First-principles data

[r²SCAN+U+rVV10] triclinic Cr2XeF10 (space group P-1), (001) face, outermost layer F, subsurface CrF, F, F, Xe and F, from the bulk band edges: ionization potential (IP) = 8.19 eV
[r2SCAN] hexagonal Eu(ClO4)3 (space group P63/m), (10-10) face, outermost layer a half-occupied layer of O, subsurface a half-occupied layer of O and Cl, from the bulk band edges: ionization potential (IP) = 8.89 eV
[HSE06] rhombohedral SrZr4(PO4)6 (space group R-3), antisite zirconium on the strontium sublattice: trap level Et − Ev (2+/+) = 3.34 eV, trap depth Ec − Et (2+/+) = 3.07 eV, trap level Et − Ev (+/0) = 4.35 eV, trap depth Ec − Et (+/0) = 2.06 eV, trap level Et − Ev (0/−) = 6.03 eV, trap depth Ec − Et (0/−) = 0.38 eV
[HSE06] α-MnMoO4, (001) face, outermost layer 2 O, subsurface Mn, from the bulk band edges: EA = 3.51 eV